Computed values

compound; case; method; remark; log10 of the Eyring rate constant per bond (s⁻¹) at 80 °C and 1 M etchant
OH⁻-induced Si–Si cleavage of Si(OH)3-SiH3 in water (cluster model for Si); 6 additional explicit water molecules, 1 M etchant, associative mechanism; ωB97M-V/C-PCM//B3LYP-D4; "this method missed its lab check; the change with temperature is unreliable"; 4.8